Q: What does r2SCAN give for Ni2Pt4Cu5 (space group P2/m)?
A: The E_f is -0.07 eV atom⁻¹.

Q: What does r2SCAN+rVV10 give for Bi2AuAgBa (space group P21/m)?
A: The mean imaginary dielectric constant ε₂ due to interband transitions at wavelengths of 800 to 2500 nm is 22.

Q: What does r2SCAN give for LaPd4CuZn2 (space group R-3m)?
A: The σ_abs/V for a small spherical nanoparticle in water at λ = 400–700 nm is 21 μm²/μm³ and the σ_abs/V for a small spherical nanoparticle in water at λ = 700–1350 nm is 4.6 μm²/μm³.

Task: estimate the r2SCAN result for ZnAu2La (space group Cmcm).
Answer: E_f -0.69 eV atom⁻¹

Task: estimate the r2SCAN result for Mg4PtBi (space group C2/c).
Answer: L* value 80, CIELAB a* 1, colour coordinate b* -1 and colour coordinate C* (CIELAB) 2

Q: What does r2SCAN give for Zn5Cu2Sc (space group Immm)?
A: The spectral width of the hyperbolic regime is 0.00 eV and the mean imaginary dielectric constant ε₂ due to interband transitions at wavelengths of 800 to 2500 nm is 37.

Q: What does r2SCAN give for SnZn2Rh4Ni (space group P4/mmm)?
A: The main component Vzz of the EFG tensor at Sn is 0.59 ×10²¹ V/m² and the electric field gradient asymmetry η at the tin nucleus is 0.00.

Q: What does r2SCAN give for CuHf2P (space group P21/m)?
A: The free-carrier plasma energy without interband screening is 4.03 eV, the minimum unscreened plasma energy over polarizations is 2.53 eV, the lowest-energy plasmon is 18.69 eV, the αs (opaque sample) is 51 %, the daylight transmission at 10 nm thickness is 33 % and the spectral width of the hyperbolic regime is 0.00 eV.

Q: What does r2SCAN give for CsSbF6 (space group R-3)?
A: The band gap pressure coefficient is 16.0 meV/GPa, the theoretical hydrostatic deformation potential of the gap (dE_g/dlnV) is -0.23 eV, the theoretical direct band gap deformation potential ∂Eg,dir/∂ln V is -1.44 eV and the bulk modulus (K) is 14.6 GPa.

Q: What does r2SCAN give for Pt2RhSc4 (space group R-3m) (remark: metallic, and in good metals electrons carry most of the heat)?
A: The B/G is 2.34, the longitudinal wave speed cL is 4.81 km/s, the sound velocity vT (shear mode) is 2.51 km/s, the vm is 2.81 km/s, the θ_Debye is 312 K and the minimum lattice thermal conductivity κ_min is 0.76 W m⁻¹ K⁻¹.

Q: What does r2SCAN give for Ga3IrSc (space group Pm-3m)?
A: The per-atom electron population of the occupied Sc(3d) states is 2.0, the mean energy of the filled scandium 3d states measured from the Fermi level is -2.64 eV, the per-atom electron population of the occupied Ir(5d) states is 8.0, the mean energy of the filled iridium 5d states measured from the Fermi level is -3.45 eV, the per-atom electron population of the occupied Ga(4s) states is 1.1 and the mean energy of the filled gallium 4s states measured from the Fermi level is -7.31 eV.

Task: estimate the r2SCAN+U result for NiCsAsO4 (space group R-3).
Answer: E_f -1.66 eV atom⁻¹

Q: What does r2SCAN give for Ba2SrMoO6 (space group I4/m)?
A: The shortest Mo–O distance is 1.92 Å, the shortest Sr–O distance is 2.42 Å and the shortest Ba–O distance is 2.75 Å.

Task: estimate the r2SCAN result for ScCoCu (space group Imma).
Answer: worst-axis ρ0λ 16.6 ×10⁻¹⁶ Ω m² and transport spin polarization 35 %

Task: estimate the r2SCAN result for ZnAu2Pd2 (space group C2/m).
Answer: σ_abs/V for a small spherical nanoparticle in water at λ = 400–700 nm 22 μm²/μm³ and σ_abs/V for a small spherical nanoparticle in water at λ = 700–1350 nm 5.4 μm²/μm³

Task: estimate the r2SCAN shifted to the HSE06 gap result for Ga2CrNpO8 (space group Cmmm).
Answer: long-wavelength refractive index 2.33, electronic part of the relative permittivity (εel) 5.43, n at 589 nm 2.46, double refraction at long wavelengths 0.373, birefringence at a wavelength of 589 nm 0.488 and threshold energy for direct absorption of 1 per micrometer 2.86 eV

Q: What does r2SCAN shifted to the HSE06 gap give for BiErGeO5 (space group Pbca)?
A: The refractive index n along [100] at λ = 589 nm is 2.06, the refractive index along the b axis at 589 nm is 2.05 and the refractive index n in the crystallographic c direction at λ = 589 nm is 2.05.

Q: What does r2SCAN give for Y3Ru2Ge (space group P4/mmm)?
A: The shortest Y–Ru distance is 2.93 Å and the shortest Y–Ge distance is 3.05 Å.

Q: What does r2SCAN+rVV10 give for Au4Cs8HCl3 (space group R-3m)?
A: The mean net atomic charge of Cs from Bader analysis is 0.81 e, the mean net atomic charge of Au from Bader analysis is -0.78 e, the mean net atomic charge of H from Bader analysis is -0.77 e and the mean net atomic charge of Cl from Bader analysis is -0.85 e.

Q: What does r2SCAN give for cobalt antimony sulfide (space group Pbca)?
A: The per-atom electron population of the occupied S(3p) states is 4.5 and the S 3p-band center vs. VBM (occupied states) is -4.30 eV.

Q: What does r2SCAN give for La2Ni3RhGa4 (space group P-4m2)?
A: The DOS at EF is 0.62 per eV per atom.

Q: What does r2SCAN give for Zr2GeAs3 (space group P-4m2)?
A: The L* value is 75, the CIELAB a* is -2, the colour coordinate b* is -3 and the colour coordinate C* (CIELAB) is 4.

Q: What does r2SCAN give for Os3LuB2 (space group P6/mmm)?
A: The mean net atomic charge of Lu from Bader analysis is 1.69 e, the mean net atomic charge of Os from Bader analysis is -0.41 e and the mean net atomic charge of B from Bader analysis is -0.23 e.

Q: What does r2SCAN give for Ag2Cr2GeS6 (space group C2/m)?
A: The K0 is 41 GPa.

Q: What does r2SCAN give for Sn7Mg12Ba2 (space group P-3)?
A: The shear elastic modulus is 32.3 GPa, the modulus of elasticity in tension is 77.5 GPa, the Poisson's ratio (μ) is 0.20, the theoretical density is 4.17 g/cm³, the bulk modulus (K) is 43.1 GPa and the A^U is 0.07.

Q: What does r2SCAN+U give for BiCu2O2(AsO4) (space group Pnma)?
A: The E_above_hull is 6 meV atom⁻¹, the theoretical density is 6.78 g/cm³ and the ΔHf (incl. SOC) is -1.188 eV atom⁻¹.

Task: estimate the r2SCAN result for AlCu2Y6 (space group Immm).
Answer: optical dielectric constant (real part, 633 nm) -5.5 and Im(ε) at 633 nm 15

Q: What does r2SCAN give for Pd6MgTe2 (space group P-62m) (remark: metallic, and in good metals electrons carry most of the heat)?
A: The B/G is 5.97, the longitudinal wave speed cL is 3.86 km/s, the sound velocity vT (shear mode) is 1.43 km/s, the vm is 1.62 km/s, the θ_Debye is 187 K and the minimum lattice thermal conductivity κ_min is 0.56 W m⁻¹ K⁻¹.

Q: What does r2SCAN+rVV10 give for Ba4RbP3O (space group I4/mcm)?
A: The energy offset between the first and second valence bands is 0.00 eV.

Q: What does r2SCAN give for RhCuTl2F6 (space group Fm-3m)?
A: The main component Vzz of the EFG tensor at Tl is 0.00 ×10²¹ V/m², the main component Vzz of the EFG tensor at Cu is 0.00 ×10²¹ V/m², the main component Vzz of the EFG tensor at Rh is 0.00 ×10²¹ V/m², the main component Vzz of the EFG tensor at F is 15.5 ×10²¹ V/m² and the electric field gradient asymmetry η at the fluorine nucleus is 0.00.

Task: estimate the r2SCAN result for skutterudite Ru4LaSb12.
Answer: mean Bader basin volume V_Bader of La 23.7 Å^3, mean Bader basin volume V_Bader of Ru 19.4 Å^3 and mean Bader basin volume V_Bader of Sb 25.5 Å^3

Q: What does r2SCAN give for LaNi5Sn (space group P63/mmc)?
A: The theoretical fundamental gap including spin–orbit effects is 0.00 eV.